{"formula": "Pd4CuSb", "sg": "C2/m", "xc": "DFT-r2SCAN", "DOS at E_F with SOC [per eV per atom]": 0.39}
{"formula": "SrAu2As4", "sg": "Fddd", "xc": "r²SCAN+rVV10", "DOS at E_F with SOC [per eV per atom]": 0.014}
{"formula": "orthorhombic Cu14AuAl", "sg": "Amm2, no. 38", "xc": "DFT-r2SCAN", "DOS at E_F with SOC [per eV per atom]": 0.29}
{"formula": "rhombohedral Ti2Cu2AuZn2", "sg": "R-3m, no. 166", "xc": "DFT-r2SCAN", "DOS at E_F with SOC [per eV per atom]": 0.33}
{"formula": "Ni3Pt3Al2", "sg": "Pmmm", "xc": "DFT-r2SCAN", "DOS at E_F with SOC [per eV per atom]": 0.46, "atomisation energy per atom including spin-orbit effects [eV/atom]": 5.16}
{"formula": "orthorhombic Mo2IrPt", "sg": "Pmmm, no. 47", "xc": "DFT-r2SCAN", "DOS at E_F with SOC [per eV per atom]": 0.68}
{"formula": "monoclinic SnSbSe4", "sg": "P2/m, no. 10", "xc": "r²SCAN+rVV10", "DOS at E_F with SOC [per eV per atom]": 0.37}
{"formula": "hexagonal SrSn2", "sg": "P63mc, no. 186", "xc": "DFT-r2SCAN", "DOS at E_F with SOC [per eV per atom]": 0.07}
{"formula": "HfCoRhPt", "sg": "Pmmm", "xc": "DFT-r2SCAN", "DOS at E_F with SOC [per eV per atom]": 0.39, "atomisation energy per atom including spin-orbit effects [eV/atom]": 6.03}
{"formula": "rhombohedral Tl3U3VS8", "sg": "R-3m, no. 166", "xc": "r²SCAN+rVV10", "DOS at E_F with SOC [per eV per atom]": 0.26}
{"formula": "orthorhombic WIrPt", "sg": "Imm2, no. 44", "xc": "DFT-r2SCAN", "DOS at E_F with SOC [per eV per atom]": 0.60, "atomisation energy per atom including spin-orbit effects [eV/atom]": 6.65}
{"formula": "Sr6Sb2PS", "sg": "P21/c", "xc": "r²SCAN+rVV10", "DOS at E_F with SOC [per eV per atom]": 0.23}
{"formula": "orthorhombic NbCr2Pt8", "sg": "Immm, no. 71", "xc": "DFT-r2SCAN", "DOS at E_F with SOC [per eV per atom]": 0.47, "atomisation energy per atom including spin-orbit effects [eV/atom]": 5.35}
{"formula": "hexagonal NbNiSn", "sg": "P63/mmc, no. 194", "xc": "DFT-r2SCAN", "DOS at E_F with SOC [per eV per atom]": 0.69}
{"formula": "rhombohedral Sc3Hf3TaN8", "sg": "R-3m, no. 166", "xc": "DFT-r2SCAN", "DOS at E_F with SOC [per eV per atom]": 0.14, "atomisation energy per atom including spin-orbit effects [eV/atom]": 6.98}
{"formula": "tetragonal Sc3Ru2Pt", "sg": "P4/mmm, no. 123", "xc": "DFT-r2SCAN", "DOS at E_F with SOC [per eV per atom]": 0.40, "atomisation energy per atom including spin-orbit effects [eV/atom]": 5.78}
{"formula": "orthorhombic La3Bi2Se", "sg": "Immm, no. 71", "xc": "r²SCAN+rVV10", "DOS at E_F with SOC [per eV per atom]": 0.37}
{"formula": "orthorhombic Au4Zn2In", "sg": "Cmcm, no. 63", "xc": "DFT-r2SCAN", "DOS at E_F with SOC [per eV per atom]": 0.26}
{"formula": "Ti3Ta2Rh", "sg": "Cmmm", "xc": "DFT-r2SCAN", "DOS at E_F with SOC [per eV per atom]": 1.07, "atomisation energy per atom including spin-orbit effects [eV/atom]": 5.95}
{"formula": "monoclinic La3Ir2Ge4", "sg": "C2/m, no. 12", "xc": "DFT-r2SCAN", "DOS at E_F with SOC [per eV per atom]": 0.41}
{"formula": "tetragonal YRhPt2", "sg": "P4/mmm, no. 123", "xc": "DFT-r2SCAN", "DOS at E_F with SOC [per eV per atom]": 0.91, "atomisation energy per atom including spin-orbit effects [eV/atom]": 5.77}
{"formula": "orthorhombic Y3RuIr2In2Sn", "sg": "Amm2, no. 38", "xc": "DFT-r2SCAN", "DOS at E_F with SOC [per eV per atom]": 0.67}
{"formula": "monoclinic Sr3RhBi", "sg": "C2/m, no. 12", "xc": "r²SCAN+rVV10", "DOS at E_F with SOC [per eV per atom]": 0.27}
{"formula": "monoclinic SrPd2Sn3", "sg": "C2/m, no. 12", "xc": "DFT-r2SCAN", "DOS at E_F with SOC [per eV per atom]": 0.33}
{"formula": "TaAgAu2", "sg": "R3m", "xc": "DFT-r2SCAN", "DOS at E_F with SOC [per eV per atom]": 0.43}
{"formula": "monoclinic Hf4Fe2Ga5", "sg": "P2/m, no. 10", "xc": "DFT-r2SCAN", "DOS at E_F with SOC [per eV per atom]": 0.49}
{"formula": "tetragonal ZrTaAg", "sg": "P4/nmm, no. 129", "xc": "DFT-r2SCAN", "DOS at E_F with SOC [per eV per atom]": 0.88}
{"formula": "orthorhombic Ag2Au2Zn", "sg": "Cmc21, no. 36", "xc": "DFT-r2SCAN", "DOS at E_F with SOC [per eV per atom]": 0.25}
{"formula": "tetragonal Rh2PtCu", "sg": "I-4m2, no. 119", "xc": "DFT-r2SCAN", "DOS at E_F with SOC [per eV per atom]": 0.74, "atomisation energy per atom including spin-orbit effects [eV/atom]": 4.94}
{"formula": "orthorhombic La3IrPd2", "sg": "Cmmm, no. 65", "xc": "DFT-r2SCAN", "DOS at E_F with SOC [per eV per atom]": 0.55}
{"formula": "orthorhombic Ti4AuIn", "sg": "Cmmm, no. 65", "xc": "DFT-r2SCAN", "DOS at E_F with SOC [per eV per atom]": 0.62}
{"formula": "monoclinic Ti2W3As4", "sg": "Cm, no. 8", "xc": "DFT-r2SCAN", "DOS at E_F with SOC [per eV per atom]": 0.31}